Relaxed structures from a DFT study of interstitial Zn near the interface of amorphous SiO2 on amorphous InGaZnO4 (model 2)

They can include metastable forms and reference structures, such as a clean host or a free molecule. Learned potentials proposed many of the starting structures, and made any amorphous part.

A periodic cell (Ga20In20O150Si35Zn21, charge +2), relaxed in r2SCAN:
246
Lattice="11 0 0 0 11 0 0 0 26.7144" pbc="T T T"
In 8.385 5.803 0.031
In 10.982 9.063 0.01
O 3.544 9.051 0.14
Zn 9.033 1.191 0.227
O 6.999 1.481 0.199
Zn 10.766 3.543 0.548
O 7.241 3.973 0.53
O 6.683 6.907 0.71
Zn 5.883 0.155 0.906
O 6.791 9.483 0.867
O 9.741 10.572 0.975
Ga 2.562 10.513 1.071
Zn 2.663 7.567 1.184
O 9.718 7.849 1.235
Zn 2.4 2.534 1.697
O 3.915 6.229 1.676
O 4.239 0.059 1.772
O 9.623 2.462 1.839
O 1.459 9.163 1.781
O 1.074 4.088 1.957
O 9.085 5.359 2.03
O 1.64 0.837 2.14
Zn 10.715 6.594 2.233
In 8.48 9.252 2.225
Zn 10.591 0.69 2.424
In 7.907 3.469 2.541
In 5.681 6.685 2.546
O 1.436 6.825 3.001
O 3.45 3.277 3.093
In 2.799 5.23 3.144
O 6.649 2.054 3.394
O 7.404 7.682 3.394
Ga 4.594 10.267 3.434
O 8.965 10.82 3.524
In 0.018 3.51 3.64
O 6.753 5.095 3.591
Ga 1.663 8.605 3.579
Ga 8.458 6.05 3.715
O 3.566 8.747 3.687
O 6.392 10.222 3.745
Zn 4.86 2.398 4.013
Zn 1.963 0.822 4.198
O 0.201 1.599 4.27
O 9.952 6.947 4.28
Ga 7.405 0.683 4.403
O 9.194 4.141 4.356
O 4.434 6.239 4.411
O 3.891 0.627 4.469
O 0.972 9.992 4.604
O 1.502 4.63 5.044
Zn 10.108 0.049 5.139
Zn 6.927 8.711 5.084
Ga 5.786 5.172 5.29
Ga 3.763 7.714 5.427
O 8.667 1.33 5.649
O 4.641 3.663 5.633
O 1.827 7.752 5.564
In 0.214 6.367 5.761
O 5.057 9.027 5.939
Ga 2.815 3.624 6.029
O 6.69 6.755 6.103
O 8.372 9.57 6.08
O 6.21 0.993 6.238
O 2.461 1.813 6.306
In 9.055 3.249 6.327
O 7.136 4.27 6.354
Ga 1.164 9.453 6.434
In 4.336 0.106 6.487
O 0.021 10.907 6.921
O 9.732 5.342 6.983
O 3.994 6.727 7.057
Zn 6.177 2.749 7.205
Ga 7.861 5.831 7.239
Zn 7.883 0.432 7.29
O 10.886 2.891 7.283
O 2.723 9.939 7.273
Ga 0.961 1.401 7.362
O 10.959 8.277 7.441
Zn 5.625 7.784 7.456
Ga 9.134 8.865 7.552
O 2.656 4.205 7.802
Zn 0.535 4.44 8.016
O 8.057 2.355 8.141
O 8.304 7.394 8.296
Ga 3.034 6.027 8.41
O 4.458 0.689 8.574
Zn 3.348 2.576 8.82
O 1.159 6.065 8.766
O 8.428 10.15 8.761
O 5.362 3.186 8.902
O 7.248 5.255 8.993
O 5.489 8.795 9.009
O 1.67 1.54 9.064
Ga 0.702 8.002 9.209
In 3.63 9.793 9.174
O 2.62 7.914 9.595
Ga 8.577 2.819 9.832
O 4.202 5.823 9.843
Ga 8.65 6.23 9.823
Ga 5.695 4.714 9.878
O 0.456 9.684 10.046
Zn 9.801 10.711 10.05
O 9.945 1.636 10.169
O 10.302 7.21 10.214
In 7.079 9.077 10.25
In 5.346 1.438 10.357
Ga 0.683 2.083 10.495
O 9.345 4.502 10.484
Zn 0.394 5.611 10.676
O 3.764 2.709 10.805
O 1.135 3.853 10.881
O 7.324 2.206 11.115
O 3.473 10.647 11.067
Ga 3.662 7.15 11.163
O 7.856 7.233 11.16
O 6.082 10.689 11.269
O 8.726 9.828 11.544
Ga 2.819 3.913 11.707
O 6.029 4.812 11.711
In 1.559 10.166 11.734
O 5.259 7.942 11.858
O 0.89 1.148 12.053
O 2.97 5.715 12.25
In 9.639 8.026 12.256
O 2.678 8.32 12.336
Zn 9.857 4.541 12.416
In 7.544 0.426 12.512
O 10.87 6.235 12.565
Zn 6.888 3.426 12.719
In 6.605 6.541 12.729
In 4.375 9.715 12.737
Zn 1.46 7.078 13.268
O 0.289 8.998 13.324
O 2.703 3.38 13.452
O 6.184 1.904 13.584
O 8.24 4.566 13.653
O 10.371 3.257 13.845
O 8.226 7.455 13.816
O 2.321 10.607 13.801
In 1.1 1.986 13.911
O 8.831 0.628 13.994
O 5.619 10.515 14.135
In 3.449 5.069 14.325
O 5.273 6.207 14.382
Si 1.078 9.859 14.506
Si 5.594 0.997 14.807
Si 9.216 3.88 14.831
O 0.088 0.041 15.031
O 2.139 6.507 15.102
Si 9.459 10.88 15.239
O 4.124 1.498 15.265
Si 8.184 7.986 15.363
O 9.065 9.325 15.365
O 4.027 8.217 15.597
O 8.26 2.909 15.662
Si 5.306 7.226 15.689
O 6.602 8.154 15.694
O 1.666 2.498 15.756
O 1.452 8.925 15.752
O 9.929 4.878 15.895
O 6.523 1.047 16.14
Si 2.527 7.775 16.08
Si 3.183 2.417 16.192
O 3.928 3.975 16.176
O 8.73 7.027 16.512
O 9.091 0.596 16.63
Si 7.907 1.69 16.669
O 5.143 6.212 16.934
Si 9.412 5.732 17.186
Si 4.697 4.745 17.455
O 3.182 1.968 17.722
O 2.564 7.533 17.651
O 5.958 3.89 17.893
O 8.347 4.885 18.039
O 7.87 2.245 18.173
O 10.558 6.231 18.197
O 0.739 0.813 18.418
Si 7.401 3.72 18.623
O 3.65 4.864 18.645
Si 2.007 1.797 18.822
Si 2.586 7.947 19.226
O 1.39 3.223 19.265
O 9.848 9.799 19.262
O 2.997 9.487 19.464
Si 10.84 0.073 19.569
Si 10.861 6.587 19.763
O 1.14 7.564 19.805
O 2.865 1.11 20.011
O 3.663 7.067 20.023
O 7.349 3.786 20.219
Si 3.803 5.474 20.154
O 9.919 1.162 20.362
O 0.128 5.179 20.535
O 9.688 7.459 20.472
Si 2.539 10.622 20.543
Si 9.275 9.021 20.616
O 0.943 10.508 20.625
Si 1.26 4.019 20.672
O 5.27 5.245 20.705
O 2.661 4.761 21.033
O 7.681 9.082 20.961
Si 6.469 4.449 21.404
Si 9.378 0.621 21.803
O 0.99 2.888 21.795
O 9.803 10.009 21.848
O 7.756 0.572 21.907
O 3.156 10.487 21.999
O 7.331 5.499 22.237
Si 7.216 10.045 22.215
O 5.817 3.279 22.292
O 5.625 9.912 22.303
O 10.032 1.542 22.955
Si 4.375 10.625 23.021
Si 0.459 2.282 23.184
O 4.836 1.118 23.413
O 9.612 4.994 23.379
O 8.82 7.416 23.351
Si 8.256 5.895 23.493
Si 5.272 2.641 23.642
O 7.804 9.74 23.706
O 1.384 1.232 24.03
O 3.926 3.385 24.214
O 0.472 3.493 24.243
O 0.933 6.025 24.261
Si 8.854 8.685 24.354
O 3.87 9.924 24.378
Si 10.771 4.912 24.472
O 6.43 2.815 24.778
O 3.205 7.347 24.814
O 10.286 9.217 24.806
O 7.535 5.635 24.888
Si 2.035 6.38 25.387
O 5.58 8.323 25.414
Si 4 8.659 25.353
Si 1.204 1.271 25.649
Si 3.446 3.542 25.74
O 8.159 8.172 25.766
O 2.716 4.968 25.942
O 10.228 4.939 26.027
O 10.788 1.841 26.202
O 2.38 2.359 26.276
O 1.524 10.806 26.255
Si 6.354 2.925 26.39
Si 6.732 8.25 26.51
O 1.273 7.156 26.593
O 4.745 3.201 26.708

A periodic cell (Ga20In20O150Si35Zn21), relaxed in r2SCAN:
246
Lattice="11 0 0 0 11 0 0 0 26.7144" pbc="T T T"
O 4.785 3.189 0.014
In 0.031 9.059 0.007
In 8.465 5.851 0.081
O 3.556 9.065 0.08
Zn 9.069 1.206 0.235
O 7.045 1.508 0.193
Zn 10.791 3.551 0.607
O 7.266 4.025 0.57
O 6.707 6.94 0.682
O 6.865 9.524 0.844
Zn 5.95 0.198 0.945
O 9.799 10.577 0.952
Ga 2.592 10.527 1.054
Zn 2.715 7.581 1.199
O 9.762 7.839 1.226
O 4.276 0.061 1.73
Zn 2.404 2.564 1.749
O 4.011 6.261 1.664
O 9.605 2.453 1.776
O 1.496 9.187 1.764
O 1.086 4.091 2.002
O 1.677 0.853 2.11
O 9.144 5.382 2.062
In 8.545 9.294 2.227
Zn 10.763 6.628 2.313
Zn 10.627 0.764 2.421
In 7.976 3.505 2.584
In 5.773 6.707 2.558
O 1.546 6.868 2.906
O 3.561 3.34 3.013
In 2.889 5.278 3.154
O 6.686 2.076 3.353
O 7.527 7.707 3.382
Ga 4.649 10.293 3.404
O 9.002 10.906 3.493
O 6.826 5.146 3.638
Ga 1.724 8.622 3.586
O 3.634 8.776 3.635
O 6.453 10.264 3.697
In 0.133 3.638 3.802
Ga 8.56 6.065 3.801
Zn 4.913 2.447 4.004
Zn 2.013 0.849 4.183
O 0.256 1.663 4.226
O 3.955 0.66 4.425
Ga 7.439 0.746 4.421
O 9.224 4.169 4.381
O 4.512 6.305 4.409
O 10.125 6.864 4.354
O 1.011 10.052 4.547
O 1.635 4.708 5.02
Zn 6.981 8.755 5.044
Zn 10.116 0.142 5.111
Ga 5.83 5.255 5.331
Ga 3.815 7.767 5.424
O 1.907 7.831 5.503
O 8.716 1.478 5.637
O 4.696 3.707 5.598
O 5.102 9.089 5.901
Ga 2.877 3.671 6.014
In 0.289 6.426 6.041
O 8.417 9.661 5.982
O 6.785 6.894 6.099
O 6.26 1.063 6.193
O 2.504 1.851 6.189
In 4.394 0.131 6.448
In 9.089 3.416 6.415
O 7.105 4.395 6.446
Ga 1.188 9.533 6.377
O 0.049 0 6.852
O 4.169 6.719 7.042
O 9.611 5.461 7.079
Ga 0.969 1.521 7.217
Zn 6.199 2.816 7.199
O 0.034 3.103 7.162
O 2.765 9.95 7.218
Zn 7.948 0.619 7.282
Ga 7.839 5.98 7.34
Zn 5.692 7.911 7.449
O 10.932 8.399 7.355
Ga 9.136 8.985 7.482
O 2.826 4.17 7.812
O 1.256 6.257 8.029
O 8.116 2.499 8.159
Zn 0.782 4.382 8.341
Ga 3.112 6.043 8.331
O 8.295 7.624 8.446
O 4.528 0.68 8.529
Zn 3.465 2.474 8.699
O 8.503 10.332 8.663
O 1.72 1.512 8.894
O 5.498 3.154 8.965
O 5.478 8.86 9.031
O 7.188 5.501 9.089
Ga 0.712 7.936 9.091
In 3.578 9.828 9.143
O 2.649 7.821 9.544
Ga 8.616 2.852 9.893
Ga 5.727 4.711 9.895
Zn 10.007 10.761 9.875
O 10.043 1.703 10.002
O 3.988 5.542 9.996
Ga 8.722 6.282 9.953
O 0.601 9.64 9.974
O 10.501 6.932 10.072
In 7.244 9.116 10.063
Ga 0.786 2.182 10.296
In 5.336 1.376 10.409
O 1.194 4.045 10.351
O 3.663 2.604 10.68
O 9.174 4.518 10.704
O 3.488 10.708 11.045
O 7.399 2.134 11.158
Ga 2.984 4.203 11.213
Zn 0.488 5.709 11.169
Ga 3.396 7.269 11.202
O 7.881 7.334 11.289
O 6.181 10.587 11.32
O 8.909 9.924 11.369
O 5.97 4.731 11.764
O 5.075 7.791 11.813
In 1.527 10.296 11.78
O 0.949 1.296 11.854
O 2.367 5.953 12.044
In 7.77 0.402 12.443
O 2.605 8.567 12.461
Zn 9.581 4.724 12.632
In 9.345 8.269 12.643
In 4.564 9.702 12.55
Zn 6.831 3.327 12.74
In 6.433 6.514 12.732
O 10.58 6.434 12.8
O 2.827 3.611 12.964
Zn 1.245 7.383 13.358
O 6.282 1.667 13.529
O 0.17 9.168 13.451
In 1.341 2.241 13.644
O 10.386 3.106 13.783
O 8.158 4.233 13.932
O 1.729 0.179 14.045
O 8.063 7.135 14.004
O 8.329 10.192 14.038
In 3.083 5.105 14.312
O 5.152 10.463 14.321
O 5.005 6.226 14.426
Si 5.37 0.994 14.71
Si 0.732 10.117 14.702
O 3.934 1.751 14.897
Si 9.275 3.503 14.917
O 1.952 6.687 15.108
O 1.907 3.386 15.35
O 10.489 10.843 15.425
Si 9.012 10.178 15.5
Si 8.03 7.474 15.604
O 8.55 2.292 15.701
O 3.938 8.284 15.726
Si 5.131 7.206 15.752
O 6.518 8 15.847
O 1.452 9.172 15.79
O 9.145 8.604 15.895
Si 3.195 2.671 15.992
O 9.987 4.492 16.009
O 6.109 1.292 16.134
Si 2.403 7.925 16.095
O 4.199 3.961 16.221
O 8.297 6.281 16.648
Si 7.619 1.391 16.69
O 8.229 10.906 16.697
O 4.967 6.276 17.066
O 2.783 1.857 17.289
Si 9.451 5.338 17.291
Si 4.899 4.73 17.479
O 6.353 4.142 17.741
O 2.345 7.581 17.654
O 10.516 6.218 18.145
O 7.643 1.964 18.197
O 0.576 0.756 18.335
O 8.842 4.316 18.373
Si 1.882 1.722 18.609
Si 7.499 3.497 18.687
O 3.961 4.512 18.758
O 1.358 3.147 19.164
Si 2.533 7.851 19.234
O 9.861 9.711 19.279
Si 10.801 0.021 19.566
O 2.9 1.013 19.648
O 3.017 9.349 19.585
Si 10.825 6.505 19.734
O 3.646 6.878 19.847
O 1.115 7.462 19.886
O 7.177 3.611 20.242
Si 3.848 5.322 20.166
O 9.871 1.101 20.353
O 0.086 5.069 20.462
O 9.652 7.375 20.458
Si 2.583 10.648 20.455
Si 1.226 3.915 20.593
Si 9.272 8.944 20.629
O 0.983 10.569 20.591
O 2.62 4.657 20.961
O 5.225 5.25 20.954
O 7.681 9.035 20.974
Si 6.434 4.336 21.48
O 0.98 2.772 21.711
Si 9.385 0.56 21.814
O 9.831 9.95 21.836
O 7.765 0.524 21.911
O 3.25 10.788 21.892
Si 7.214 10.004 22.223
O 5.789 3.133 22.326
O 7.401 5.318 22.277
O 5.62 9.899 22.285
O 10.054 1.487 22.947
Si 4.382 10.63 23.015
Si 0.487 2.233 23.154
O 8.784 7.388 23.308
O 9.7 5.012 23.371
Si 8.307 5.839 23.51
O 4.925 1.021 23.631
Si 5.303 2.582 23.735
O 7.831 9.711 23.698
O 1.413 1.203 24.014
O 3.946 3.338 24.245
O 0.53 3.478 24.163
O 3.755 9.772 24.214
O 1.022 5.991 24.262
Si 8.882 8.642 24.337
Si 10.846 4.892 24.475
O 6.481 2.875 24.812
O 3.327 7.244 24.838
O 10.328 9.138 24.774
O 7.629 5.606 24.924
Si 4.025 8.633 25.318
Si 2.103 6.346 25.41
O 5.632 8.43 25.383
Si 1.228 1.267 25.643
O 8.191 8.159 25.75
Si 3.477 3.508 25.779
O 2.74 4.925 25.985
O 10.293 4.916 26.018
O 10.818 1.863 26.164
O 1.542 10.797 26.23
O 2.413 2.326 26.272
Si 6.404 2.963 26.434
Si 6.767 8.289 26.501
O 1.339 7.169 26.569

A periodic cell (Ga20In20O150Si35Zn21, charge +1, net moment 1 μB), relaxed in r2SCAN:
246
Lattice="11 0 0 0 11 0 0 0 26.7144" pbc="T T T"
O 4.785 3.192 0.026
In 0.034 9.068 0.008
In 8.453 5.831 0.059
O 3.568 9.07 0.09
Zn 9.074 1.22 0.238
O 7.05 1.507 0.212
Zn 10.803 3.56 0.597
O 7.271 4.019 0.573
O 6.711 6.928 0.686
O 6.869 9.512 0.848
Zn 5.944 0.176 0.91
O 9.801 10.593 0.958
Ga 2.599 10.533 1.052
Zn 2.72 7.587 1.197
O 9.778 7.867 1.25
O 4.282 0.073 1.73
Zn 2.416 2.574 1.734
O 4.01 6.265 1.675
O 9.629 2.472 1.798
O 1.507 9.194 1.77
O 1.098 4.108 1.997
O 1.683 0.863 2.113
O 9.145 5.397 2.058
In 8.551 9.306 2.228
Zn 10.773 6.634 2.301
Zn 10.64 0.767 2.415
In 7.983 3.517 2.583
In 5.777 6.711 2.558
O 1.545 6.874 2.925
O 3.528 3.333 3.058
In 2.884 5.284 3.154
O 6.695 2.101 3.374
O 7.524 7.719 3.388
Ga 4.654 10.306 3.4
O 9.009 10.915 3.501
O 6.834 5.157 3.643
Ga 1.728 8.632 3.584
O 3.639 8.789 3.651
O 6.455 10.277 3.709
In 0.128 3.634 3.773
Ga 8.566 6.083 3.792
Zn 4.919 2.458 4.007
Zn 2.024 0.856 4.165
O 0.274 1.673 4.246
O 3.958 0.67 4.428
Ga 7.451 0.756 4.414
O 9.236 4.182 4.386
O 4.515 6.311 4.416
O 10.123 6.879 4.368
O 1.018 10.059 4.551
O 1.62 4.711 5.035
Zn 6.979 8.767 5.043
Zn 10.131 0.161 5.109
Ga 5.838 5.263 5.33
Ga 3.82 7.777 5.423
O 1.91 7.838 5.52
O 8.718 1.484 5.641
O 4.704 3.718 5.612
O 5.102 9.101 5.916
Ga 2.881 3.679 6.01
In 0.296 6.426 6.033
O 8.404 9.674 5.997
O 6.789 6.903 6.107
O 6.257 1.075 6.21
O 2.529 1.86 6.221
In 4.391 0.145 6.447
In 9.095 3.42 6.411
O 7.115 4.403 6.448
Ga 1.192 9.537 6.375
O 0.052 0.003 6.857
O 4.172 6.732 7.048
O 9.621 5.466 7.096
Ga 0.978 1.52 7.217
Zn 6.201 2.828 7.196
O 0.027 3.092 7.187
O 2.763 9.969 7.226
Zn 7.946 0.617 7.273
Ga 7.846 5.983 7.336
Zn 5.696 7.92 7.449
O 10.933 8.408 7.364
Ga 9.138 8.991 7.482
O 2.825 4.179 7.814
O 1.257 6.265 8.04
O 8.119 2.505 8.162
Zn 0.78 4.391 8.329
Ga 3.113 6.046 8.323
O 4.529 0.689 8.539
O 8.295 7.634 8.452
Zn 3.455 2.482 8.699
O 8.501 10.338 8.667
O 1.717 1.511 8.903
O 5.503 3.159 8.969
O 5.477 8.857 9.04
O 7.184 5.51 9.087
Ga 0.709 7.944 9.09
In 3.584 9.836 9.139
O 2.646 7.844 9.54
Ga 8.61 2.858 9.892
Ga 5.724 4.72 9.89
Ga 8.716 6.29 9.948
Zn 10.001 10.768 9.874
O 10.031 1.706 10.033
O 3.99 5.556 9.992
O 0.585 9.642 9.988
O 10.492 6.944 10.069
In 7.245 9.122 10.053
Ga 0.776 2.191 10.291
O 1.189 4.049 10.348
In 5.332 1.39 10.405
O 3.67 2.628 10.687
O 9.167 4.525 10.703
O 3.483 10.713 11.04
O 7.391 2.133 11.155
Ga 2.972 4.22 11.219
Zn 0.477 5.713 11.151
Ga 3.393 7.276 11.188
O 7.874 7.343 11.284
O 6.166 10.596 11.305
O 8.89 9.928 11.362
O 0.965 1.309 11.847
O 5.98 4.74 11.757
O 5.071 7.795 11.811
In 1.525 10.303 11.778
O 2.344 5.967 12.005
In 7.744 0.398 12.439
O 2.606 8.57 12.453
In 4.549 9.704 12.545
Zn 9.58 4.731 12.631
In 9.34 8.274 12.637
Zn 6.831 3.332 12.739
In 6.427 6.519 12.727
O 10.573 6.438 12.788
O 2.816 3.638 12.973
Zn 1.255 7.367 13.343
O 0.165 9.161 13.419
O 6.27 1.67 13.512
In 1.339 2.237 13.642
O 10.386 3.116 13.765
O 8.156 4.233 13.92
O 1.73 0.16 14.014
O 8.053 7.133 13.983
O 8.331 10.191 14.016
O 5.166 10.46 14.301
In 3.094 5.072 14.372
O 5.006 6.213 14.413
Si 5.37 0.991 14.704
Si 0.729 10.103 14.677
O 3.93 1.74 14.895
Si 9.275 3.502 14.908
O 1.959 6.67 15.093
O 1.894 3.35 15.357
O 10.491 10.839 15.396
Si 9.013 10.175 15.482
Si 8.028 7.469 15.588
O 8.552 2.279 15.673
Si 5.131 7.199 15.74
O 3.935 8.275 15.699
O 6.516 7.997 15.825
O 1.443 9.149 15.755
O 9.149 8.598 15.858
Si 3.187 2.643 16.003
O 9.984 4.488 16
O 6.115 1.288 16.12
Si 2.404 7.915 16.083
O 4.168 3.962 16.212
O 8.296 6.276 16.627
Si 7.625 1.386 16.678
O 8.23 10.898 16.677
O 4.962 6.266 17.048
O 2.792 1.835 17.303
Si 9.447 5.337 17.285
Si 4.896 4.721 17.474
O 2.346 7.579 17.638
O 6.349 4.118 17.7
O 10.509 6.217 18.136
O 7.652 1.959 18.181
O 0.575 0.747 18.34
O 8.83 4.317 18.361
Si 1.88 1.71 18.623
Si 7.49 3.491 18.671
O 3.973 4.502 18.758
O 1.361 3.142 19.161
Si 2.532 7.848 19.223
O 9.853 9.708 19.28
Si 10.797 0.012 19.572
O 3.014 9.345 19.572
O 2.896 1.007 19.663
Si 10.821 6.502 19.729
O 3.647 6.872 19.825
O 1.114 7.455 19.87
O 7.149 3.609 20.219
Si 3.847 5.32 20.165
O 9.873 1.096 20.36
O 0.081 5.064 20.451
O 9.652 7.37 20.456
Si 2.579 10.633 20.46
Si 1.223 3.914 20.59
Si 9.269 8.939 20.634
O 0.98 10.553 20.592
O 2.616 4.659 20.954
O 5.22 5.254 20.96
O 7.679 9.028 20.983
Si 6.433 4.339 21.473
O 0.979 2.775 21.713
Si 9.386 0.555 21.822
O 9.831 9.943 21.842
O 7.767 0.517 21.925
O 3.243 10.761 21.898
Si 7.215 9.997 22.233
O 5.801 3.139 22.332
O 7.417 5.319 22.25
O 5.621 9.893 22.296
O 10.059 1.483 22.954
Si 4.381 10.626 23.018
Si 0.49 2.234 23.155
O 8.797 7.38 23.311
O 9.704 5.004 23.366
Si 8.31 5.832 23.495
O 4.915 1.026 23.621
Si 5.305 2.581 23.734
O 7.829 9.699 23.71
O 1.418 1.207 24.019
O 0.536 3.477 24.17
O 3.761 9.78 24.231
O 3.954 3.345 24.251
O 1.022 5.994 24.269
Si 8.886 8.633 24.34
Si 10.848 4.892 24.472
O 6.48 2.858 24.822
O 10.327 9.141 24.783
O 7.618 5.59 24.904
O 3.325 7.249 24.852
Si 4.031 8.634 25.324
Si 2.102 6.348 25.418
O 5.637 8.423 25.39
Si 1.231 1.272 25.645
Si 3.482 3.514 25.781
O 8.201 8.134 25.756
O 2.741 4.928 25.994
O 10.29 4.919 26.015
O 10.824 1.869 26.176
O 1.542 10.802 26.237
O 2.418 2.33 26.281
Si 6.403 2.956 26.439
Si 6.775 8.276 26.502
O 1.337 7.168 26.582

A periodic cell (Ga20In20O150Si35Zn21, charge +2), relaxed in r2SCAN:
246
Lattice="11 0 0 0 11 0 0 0 26.7144" pbc="T T T"
O 4.798 3.204 0.011
In 8.491 5.869 0.086
O 3.564 9.056 0.09
Zn 9.085 1.208 0.224
O 7.065 1.522 0.207
Zn 10.817 3.551 0.569
O 7.286 4.03 0.57
O 6.733 6.946 0.699
Zn 5.937 0.201 0.89
O 6.832 9.518 0.861
Ga 2.601 10.514 1.042
O 9.796 10.572 0.951
Zn 2.718 7.567 1.179
O 9.772 7.828 1.222
O 4.282 0.062 1.731
Zn 2.433 2.551 1.702
O 4.002 6.248 1.677
O 9.663 2.468 1.828
O 1.506 9.176 1.772
O 1.118 4.096 1.976
O 1.681 0.846 2.111
O 9.165 5.379 2.08
In 8.537 9.273 2.196
Zn 10.773 6.626 2.306
Zn 10.643 0.725 2.399
In 5.775 6.692 2.546
In 7.975 3.501 2.56
O 1.536 6.853 2.948
O 3.503 3.294 3.081
In 2.869 5.252 3.139
O 6.69 2.074 3.353
O 7.524 7.697 3.388
Ga 4.649 10.283 3.392
O 9.014 10.861 3.491
O 6.828 5.13 3.624
Ga 1.725 8.613 3.581
In 0.091 3.574 3.699
O 3.63 8.769 3.674
O 6.444 10.244 3.73
Ga 8.563 6.061 3.796
Zn 4.915 2.42 3.999
Zn 2.021 0.822 4.147
O 0.281 1.639 4.269
O 3.945 0.64 4.43
Ga 7.46 0.724 4.372
O 9.235 4.15 4.384
O 4.495 6.272 4.415
O 10.108 6.869 4.395
O 1.02 10.018 4.577
O 1.585 4.662 5.041
Zn 6.981 8.741 5.047
Zn 10.145 0.114 5.097
Ga 5.825 5.211 5.298
Ga 3.816 7.742 5.426
O 8.716 1.427 5.608
O 4.688 3.678 5.617
O 1.898 7.793 5.559
O 5.096 9.06 5.941
Ga 2.858 3.627 5.992
In 0.31 6.351 6.016
O 8.405 9.64 6.033
O 6.77 6.858 6.063
O 6.244 1.039 6.197
O 2.534 1.813 6.275
In 4.387 0.109 6.441
In 9.103 3.351 6.382
O 7.123 4.348 6.407
Ga 1.2 9.483 6.402
O 0.039 10.945 6.875
O 9.629 5.405 7.072
O 4.145 6.706 7.062
Zn 7.927 0.521 7.222
Ga 0.97 1.457 7.248
Zn 6.204 2.784 7.178
O 0.001 3.016 7.244
Ga 7.846 5.934 7.256
O 2.757 9.956 7.257
Zn 5.708 7.844 7.45
O 10.972 8.389 7.476
Ga 9.174 8.961 7.505
O 2.791 4.124 7.808
O 8.107 2.401 8.11
O 1.234 6.2 8.11
Ga 3.097 5.964 8.303
Zn 0.738 4.333 8.357
O 8.325 7.564 8.384
O 4.546 0.678 8.544
Zn 3.427 2.428 8.672
O 8.486 10.279 8.692
O 1.707 1.413 8.946
O 5.532 3.15 8.96
O 7.008 5.602 8.983
O 5.49 8.828 9.017
In 3.627 9.816 9.139
Ga 0.711 7.817 9.162
O 2.601 7.882 9.605
Ga 8.618 2.809 9.811
Ga 8.589 6.252 9.824
Ga 5.674 4.719 9.876
Zn 9.92 10.802 9.926
O 3.96 5.575 9.972
O 10.057 1.696 10.052
In 7.179 9.157 10.103
O 10.428 6.9 10.176
O 0.286 9.402 10.347
In 5.351 1.454 10.385
Ga 0.816 2.123 10.354
O 1.154 4.004 10.412
O 9.176 4.52 10.36
O 3.675 2.68 10.636
O 3.448 10.695 11.017
O 7.407 2.138 11.116
Zn 10.847 5.201 11.204
Ga 3.469 7.225 11.185
O 7.948 7.355 11.237
Ga 2.91 4.202 11.291
O 6.118 10.667 11.287
O 8.776 9.987 11.402
O 6.079 4.795 11.714
O 5.16 7.864 11.73
In 1.558 10.281 11.848
O 0.994 1.265 11.911
In 9.876 8.257 11.867
O 2.659 5.899 12.21
O 2.676 8.531 12.442
In 7.671 0.446 12.497
In 4.532 9.723 12.538
Zn 6.998 3.398 12.678
In 6.484 6.587 12.683
O 10.747 6.403 12.76
O 2.807 3.49 12.989
Zn 1.431 7.283 13.326
O 0.182 9.114 13.361
O 6.248 1.804 13.512
In 1.442 2.092 13.784
O 8.376 4.099 13.862
O 1.817 0.002 14.032
Zn 9.513 5.684 13.969
O 8.088 7.01 14.05
O 10.486 2.611 14.098
O 5.24 10.507 14.221
O 8.199 10.638 14.238
In 3.182 5.007 14.3
O 5.059 6.23 14.338
Si 5.421 1.024 14.698
Si 0.724 10.001 14.668
O 3.953 1.709 14.941
Si 9.356 3.311 14.941
O 2.006 6.558 15.103
O 2.011 3.402 15.411
O 10.56 10.822 15.396
Si 7.994 7.566 15.603
O 3.897 8.275 15.591
Si 9.026 10.322 15.553
Si 5.121 7.232 15.656
O 6.478 8.085 15.726
O 1.353 8.987 15.741
O 9.965 4.661 15.803
O 9.087 8.711 15.805
O 8.477 2.419 15.921
O 6.154 1.202 16.136
Si 3.288 2.671 16.059
Si 2.408 7.834 16.073
O 4.35 3.932 16.205
O 8.299 6.382 16.658
Si 7.601 1.39 16.823
O 8.386 10.989 16.877
O 4.987 6.315 16.969
Si 9.45 5.381 17.232
O 2.868 1.864 17.349
Si 4.922 4.794 17.48
O 2.442 7.549 17.635
O 6.368 4.293 17.89
O 10.52 6.219 18.104
O 8.897 4.23 18.193
O 0.625 0.743 18.328
O 7.481 1.99 18.31
Si 1.915 1.719 18.639
Si 7.533 3.548 18.728
O 3.871 4.615 18.668
O 1.365 3.145 19.159
Si 2.564 7.864 19.222
O 9.881 9.702 19.262
O 3.026 9.373 19.545
Si 10.824 0.009 19.55
O 2.913 1.03 19.704
Si 10.839 6.515 19.703
O 1.122 7.479 19.819
O 3.66 6.913 19.897
Si 3.844 5.338 20.134
O 9.891 1.098 20.325
O 7.396 3.743 20.302
O 0.103 5.082 20.428
O 9.662 7.37 20.432
Si 2.59 10.639 20.466
Si 1.238 3.924 20.582
Si 9.282 8.942 20.613
O 0.991 10.555 20.589
O 5.263 5.192 20.824
O 2.639 4.656 20.946
O 7.692 9.024 20.964
Si 6.487 4.392 21.476
O 0.982 2.797 21.712
Si 9.391 0.561 21.784
O 9.835 9.95 21.821
O 7.77 0.524 21.875
O 3.242 10.736 21.912
Si 7.223 10.006 22.202
O 5.855 3.172 22.311
O 7.325 5.446 22.324
O 5.63 9.889 22.278
O 10.057 1.483 22.926
Si 4.404 10.635 23.008
Si 0.48 2.239 23.14
O 8.829 7.418 23.34
O 9.653 5.01 23.378
Si 8.291 5.891 23.534
O 4.951 1.046 23.575
Si 5.34 2.6 23.702
O 7.831 9.736 23.69
O 1.414 1.217 24.009
O 3.98 3.35 24.228
O 0.497 3.474 24.167
O 0.996 5.994 24.254
Si 8.89 8.69 24.342
O 3.799 9.823 24.255
Si 10.819 4.894 24.461
O 6.503 2.877 24.808
O 3.294 7.276 24.82
O 10.332 9.204 24.781
O 7.621 5.661 24.955
Si 4.027 8.639 25.314
Si 2.09 6.351 25.388
O 5.627 8.392 25.39
Si 1.241 1.271 25.632
Si 3.497 3.521 25.753
O 8.203 8.215 25.767
O 2.751 4.935 25.959
O 10.29 4.921 26.019
O 10.834 1.858 26.186
O 1.552 10.803 26.232
O 2.43 2.336 26.267
Si 6.419 2.975 26.423
Si 6.768 8.287 26.499
O 1.333 7.158 26.572
In 0.039 9.056 26.705
